Ag₂LiMg₃ (P4/mmm, No. 123) by OFR2 => volume 18.0 Å³ per atom